Computed values

Task: estimate the r2SCAN meta-GGA result for an O atom (bonded to 1 In, 2 Ga and 1 Zn; 3.08 Å from the defect) at an O vacancy (charge 0; the missing O was bonded to 2 In and 1 Ga; nearest metals Ga at 1.6 Å, In at 1.7 Å, In at 2.5 Å, In at 3.5 Å and In at 3.5 Å) in a-InGaZnO4 model prepared by cooling at 270 K/ps (remark: not checked against measurements; a learned potential made the glass; with the core hole its sign may differ).
Answer: initial-state O 1s core-level binding energy shift relative to the O average in the defect-free film 0.38 eV and initial-state oxygen 1s core-electron binding energy minus that of the same atom without the defect -0.20 eV

Task: estimate the ωB97M-V//ωB97X-D3(BJ) result for gaseous SnF4(OH2) (name: aquatetrafluorotin) (remark: not checked against measurements; DFT may falsely share the charge between the ion's pieces).
Answer: adiabatic ionisation potential (AIP) for forming the cation as weakly bound fragments 11.99 eV

Q: What does r²SCAN+rVV10 give for cation-anion co-doped m-HfO2 (P21/c), Gd on 3.12% of cation sites, F on 1.56% of anion sites (zero stress, one Hf31GdO63F special quasirandom structure (SQS))?
A: The effective coordination number of fluorine is 2.9 and the mean interatomic distance from F to its bonded neighbors is 2.186 angstrom.

Task: estimate the r²SCAN on r²SCAN+rVV10 geometries result for a surface O atom (bonded to Si, and to Zr of the adsorbate; 0.3 Å below the adsorbate-free surface's top heavy atom) beside the adsorbed product of the step O-SiMe3* + ZrCl4 → O-ZrCl3* + SiMe3Cl (earlier: SiMe3(NMe2) binds at O-H and loses NMe2 as HNMe2) on hydroxylated α-cristobalite SiO2(101) (single silanols, 4.9 OH/nm²) (adsorption density 0.61 nm⁻²) (remark: the product may have lower forms).
Answer: ground-state partial charge on O from Bader analysis -1.43 e and QTAIM charge of O in the presence of the core hole, including the hole's charge -0.83 e

Q: What does LAK + Boltzmann transport with a constant mean free path give for orthorhombic SrNi2P4 (Fddd, No. 70) (relaxed using the r2SCAN functional, a the shortest axis and c the longest) (remark: the same calculation in r2SCAN missed its lab check)?
A: The apparent carrier concentration from the magnitude of the mean Hall coefficient at 295 K is 6.08 ×10²² cm⁻³ and the 295 K Hall mobility per nm of MFP is 0.403 cm² V⁻¹ s⁻¹.

Q: What does r2SCAN meta-GGA give for Mo-doped SnO2 (P42/mnm, 6.25% of Sn sites substituted, 1.7×10²¹ cm⁻³) (periodic dopants in the neutral charge state, lattice vectors of the r2SCAN-relaxed undoped host, spin-orbit effects omitted) (remark: the same calculation in HSE06 missed its lab check; dopant states pin the Fermi level, so the carrier count is an estimate)?
A: The conductivity effective mass along c (pristine host, rigid-band model, same electron density) is 0.221 m0 and the optical effective mass for E ⊥ c (pure host, rigid bands, equal electron count) is 0.262 m0.

Task: estimate the RPA+rSE@PBEsol//r²SCAN+rVV10 result for atomic O adsorbed on hydroxylated α-Al2O3(0001), with 15.3 bridging OH per nm² (coverage 0.73 per nm²) (remark: not checked against measurements).
Answer: E_ads (negative for stable adsorption) -1.12 eV

Q: What does r2SCAN meta-GGA give for an O atom (bonded to 1 Ga and 2 Zn; 3.81 Å from the defect) at interstitial H (charge -1; as a hydroxyl; nearest metals Zn at 2.2 Å, Zn at 2.3 Å, In at 2.5 Å, Zn at 2.7 Å and Zn at 2.9 Å) in amorphous In-Ga-Zn oxide (In:Ga:Zn = 1:1:4) (remark: not checked against measurements; a learned potential made the glass; metals trap two of the electrons, and in HSE06 such forms are almost never as stable as charge +1; includes a lasting rearrangement of the glass; without the cell's charged background, about 0.2 eV higher per unit of positive charge; with the core hole its sign may differ)?
A: The initial-state O 1s core-level binding energy shift relative to the O average in the defect-free film is -0.24 eV and the initial-state oxygen 1s core-electron binding energy minus that of the same atom without the defect is 0.02 eV.

Q: What does HSE06 on r²SCAN geometries give for an O atom (bonded to 2 In and 2 Zn; 2.60 Å from the defect) at interstitial H (charge -1; as H on metal; nearest metals In at 2.0 Å, In at 2.1 Å, Zn at 2.4 Å, Zn at 2.6 Å and Zn at 2.7 Å) in a-In-Zn-O (cation ratio In:Zn = 1:3) (remark: such values missed their lab check; a learned potential made the glass; usually not the lowest form at this charge)?
A: The electric quadrupole coupling constant C_Q of the O-17 nucleus is 1.70 MHz.

Q: What does transition-state theory on r²SCAN+rVV10 give for the reaction MoO2Cl2 → MoO2Cl2* (between the inhibitors) at a full inhibitor layer of 1-hexyne (bound by BuCCH → C6H9* + ½ H2; 5.6 per nm²), less one molecule per cell, on pristine (100) surface of TiN (1.78 nm² supercell, gas pressure 10 Pa) (remark: not checked against measurements; from a constrained structure, not a true saddle; the top may be a constrained point on the way into the layer; with estimated vibrations)?
A: The log10 of net reaction events per site per second at 250 °C, disregarding competing reactions is 2.3, the log10 of net reaction events per site per second at 400 °C, disregarding competing reactions is 1.7 and the log10 of net reaction events per site per second at 550 °C, disregarding competing reactions is 1.4.

Q: What does r²SCAN+rVV10 give for a parallel heterobilayer of HfS2 on GaS with AbbA CaB stacking (stacking listed bottom to top, anions in uppercase, layers strained to a common in-plane lattice constant) (remark: not checked against measurements)?
A: The total energy with respect to AbbA BcA stacking is 10.81 meV per unit cell, the van der Waals gap (distance between facing atomic planes) is 3.165 angstrom, the electrostatic potential of the top vacuum region relative to the bottom one is 22.7 mV, the rigid-layer shear (C) mode frequency is 13.0 cm-1, the rigid-layer LBM frequency is 29.7 cm-1 and the Δn_e transferred from the lower to the upper layer is -0.63 ×10¹² cm⁻².

Q: What does r²SCAN+rVV10 give for the reaction Si-C + NH3 → Si-NH2 + H-C of one molecule with one Si-C bond in hydrogenated amorphous SiCN with 21 atomic percent hydrogen (simulated as Si46N32C26H28) (a single typical 1.88 Å bond between the attacked Si (bound to 2 N, 2 C) and the leaving C (bound to 1 H, 3 Si, angles to the bond 109°, 114°, 116°)) (remark: this method missed its lab check on reaction energies; the glass is a bond-switching model; this glass's gap and easiest reactions may be those of defects)?
A: The energy of reaction from the separated gas molecule and glass, negative when energetically favored is 0.05 eV.

Task: estimate the HISS result for a Si vacancy with added H near the interface of SiO2 on the polar faces of 4H-SiC (3.2 Å from the SiO2/4H-SiC(0001) Si-face interface (interface 1), on the 4H-SiC side) (remark: one site in one model; not checked against measurements).
Answer: binding energy E_b referenced to an isolated H atom, positive for a bound state, with the defect charge unchanged at -1 4.33 eV, binding energy E_b referenced to an isolated H atom, positive for a bound state, with the defect charge unchanged at -2 4.44 eV, binding energy E_b referenced to an isolated H atom, positive for a bound state, with the defect charge unchanged at -3 4.47 eV and energy released on binding a free H atom with the Fermi level at the bottom of the 4H-SiC conduction band 4.47 eV

Task: estimate the B2GP-PLYP-D3(BJ)//ωB97X-D3(BJ) result for the gas-phase ion-pair formation e⁻ + Hf(NEtMe)2 → Hf(NEtMe)⁺ + NEtMe⁻ + e⁻ (remark: not checked against measurements).
Answer: thermochemical threshold at 0 K 9.12 eV

Q: What does r2SCAN meta-GGA give for an O atom (bonded to 3 Ga at 1.88 to 1.89 Å) in a-In–Ga–Zn–O with cation ratio In:Ga:Zn = 1:2:1 (quenched sample no. 2, free of defects) (remark: such values missed their lab check; a learned potential made the glass)?
A: The electric quadrupole coupling constant C_Q of the O-17 nucleus is 5.79 MHz and the quadrupole asymmetry parameter η is 0.32.

Q: What does DD-PBE0 on HSE06 geometries give for zinc incorporated on the silicon sublattice in sinoite (disilicon dinitride oxide) (charge -1, spin 1/2, about C1 symmetry, nucleus: Si with 1 O at 1.62 Å and 3 N at 1.71 to 1.73 Å, 1.73 Å from the atom with the most spin, the higher in isotropic coupling's size of 2 such)?
A: The site spin magnetisation (Voronoi-cell integration) is 0.000 electrons.

Task: estimate the HISS result for an N vacancy near the interface of Si3N4 on the polar faces of Al0.25Ga0.75N (1.2 Å into the amorphous Si3N4 from interface 1, the metal face, (0001), of Al0.25Ga0.75N against Si3N4, at a site bonded to 1 Ga + 2 Si) (remark: one site in one model; the glass itself may hold the carrier; the same calculation in HSE06 missed its lab check).
Answer: thermodynamic charge transition level ε(0/-1) referenced to the Al0.25Ga0.75N valence band maximum 3.63 eV

Task: estimate the DFT (PBEsol) result for Al on Hf's site in a stack of monoclinic HfO2(001) between TaN(001) electrodes (3.2 Å from the electrode's outer plane at interface 1, in the monoclinic HfO2, at a site bonded to 1 N + 6 O, 7.5×10¹³ per cm²) (remark: one site in one model; the defect moves or rebonds away from this site; includes another atom's leaving its site).
Answer: number of electrons transferred from the defect to the electrode (Bader) -0.51 and charge state of the Al atom by Bader charge partitioning 1.75 e

Q: What does rev-vdW-DF2//r²SCAN+rVV10 give for the reaction RuO4 → RuO3* + O* at a full inhibitor layer of butylphosphonic acid (bound by BuPO3H2 → PC4H10O3* + ½ H2; 5.7 per nm²) on bare Ru(0001) slab (1.57 nm² supercell) (remark: not checked against measurements; from a constrained structure, not a true saddle; includes a rearrangement of the surface; the inhibitors move aside, over an unknown barrier; the reference layer relaxed to a lower form; the top may be a constrained point on the way into the layer)?
A: The transition-state energy relative to the separated reactants is 1.72 eV and the ΔE_TS = E_TS(with inhibitor) − E_TS(without inhibitor), best site on each surface is 6.26 eV.

Q: What does DFT (PBEsol) give for wurtzite AlN doped with 25% Sc on the cation sites ((0001) film, 0% epitaxial strain, one Al36Sc12N48 SQS supercell) (remark: not checked against measurements)?
A: The low-frequency dielectric constant for E ⊥ c, clamped cell is 9.58 and the clamped static relative permittivity along the c axis is 12.80.

Task: estimate the DFT-LDA result for wz-AlN:Mg,Si with 8.33% Mg and 8.33% Si as percentages of all cation sites ((0001) film, equibiaxial strain -1%, one SQS realization (Al40Mg4Si4N48), single polarization domain) (remark: not checked against measurements).
Answer: e33 piezoelectric coefficient 1.44 C/m², e31 piezoelectric coefficient -0.71 C/m², e15 piezoelectric coefficient -0.44 C/m² and e31,f -1.14 C/m²

Q: What does DFT-LDA give for wz-AlN:Mg,W with 37.5% Mg and 12.5% W as percentages of all cation sites (zero stress, one Al24Mg18W6N48 special quasirandom structure (SQS)) (remark: the same calculation in HSE06 missed its lab check)?
A: The calculated energy gap (counting any defect levels) is 0.10 eV.

Q: What does CCSD(T)//ωB97X-D3(BJ) give for the gas-phase dissociative electron attachment e⁻ + GaFI2 → GaI2⁻ + F (remark: not checked against measurements)?
A: The thermochemical threshold at 0 K is 1.95 eV.

Q: What does r²SCAN+rVV10//rev-vdW-DF2 give for Ti(N(CH3)2)4 adsorbed on Al3Ti(110) terminated by a plane of Al atoms (remark: the same calculation in rev-vdW-DF2 missed its lab check on binding energies)?
A: The harmonic ΔG_ads at 200 °C, 10 Pa is 0.23 eV, the harmonic ΔG_ads at 300 °C, 10 Pa is 0.61 eV and the harmonic ΔG_ads at 400 °C, 10 Pa is 0.99 eV.